Calculated properties

Q: What does PBEsol give for ordered Sc$_{0.75}$In$_{0.25}$N (P4/mmm) (uniaxial [100] strain of -1%)?
A: The min. optical phonon freq. at Γ (imag. as negative) is 120.7 cm^-1.

Q: What does SevenNet-l3i5 (machine-learned potential) give for Hg8S7Se (P3m1)?
A: The min. optical phonon freq. at Γ (imag. as negative) is 13.39 cm^-1.

Task: estimate the PBEsol result for GeSi$_{5}$ (P3m1) (+2.25% (0001) biaxial strain).
Answer: min. optical phonon freq. at Γ (imag. as negative) 80.37 cm^-1

Task: estimate the PBEsol result for ordered In$_{0.25}$Al$_{0.75}$N (P3m1).
Answer: min. optical phonon freq. at Γ (imag. as negative) 93.97 cm^-1

Q: What does MACE-MPA-0 (machine-learned potential) give for ordered LiTa$_{0.5}$Nb$_{0.5}$Se$_{3}$ (R3)?
A: The min. optical phonon freq. at Γ (imag. as negative) is 31.67 cm^-1.

Q: What does LDA give for SnGeBi2Te5 (R3m)?
A: The min. optical phonon freq. at Γ (imag. as negative) is 26.95 cm^-1.

Q: What does GFN1-xTB (tight binding) give for InGa3As4 (Amm2)?
A: The min. optical phonon freq. at Γ (imag. as negative) is 20.23 cm^-1.

Task: estimate the PET-OMat-S (machine-learned potential) result for galena (lead sulfide) (Fm$\bar{3}$m) (-0.75% (001) biaxial strain).
Answer: min. optical phonon freq. at Γ (imag. as negative) 39.56 cm^-1

Q: What does PET-OMat-S (machine-learned potential) give for Co$_{2}$FeBe (P4/mmm)?
A: The min. optical phonon freq. at Γ (imag. as negative) is 152.4 cm^-1.

Task: estimate the MACE-MPA-0 (machine-learned potential) result for SnAl$_{2}$BaO$_{6}$ (R3).
Answer: min. optical phonon freq. at Γ (imag. as negative) 136.8 cm^-1

Task: estimate the PBE result for ordered PbZr$_{0.5}$Ti$_{0.5}$O$_{3}$ (I4/m).
Answer: min. optical phonon freq. at Γ (imag. as negative) -89.89 cm^-1

Task: estimate the AM05 result for Be (beryllium) (P6$_{3}$/mmc) (-1.6% (0001) biaxial strain) (remark: doubtful).
Answer: min. optical phonon freq. at Γ (imag. as negative) 495.3 cm^-1

Task: estimate the PET-MAD-S 1.6 (machine-learned potential) result for CuY$_{2}$NaS$_{4}$ (Cmcm).
Answer: min. optical phonon freq. at Γ (imag. as negative) 35.88 cm^-1

Task: estimate the r²SCAN result for Tc$_{2}$ThSi$_{2}$ (I4/mmm) (ε$_{biax}$ = +1.6% in the (001) plane, all other strains zero).
Answer: min. optical phonon freq. at Γ (imag. as negative) 60.59 cm^-1

Q: What does SevenNet-0 (machine-learned potential) give for MoCrC$_{2}$ (R$\bar{3}$m)?
A: The min. optical phonon freq. at Γ (imag. as negative) is -90.42 cm^-1.

Q: What does PBEsol+D3(BJ) give for Ca$_{3}$CS (Pm$\bar{3}$m)?
A: The min. optical phonon freq. at Γ (imag. as negative) is -103.6 cm^-1.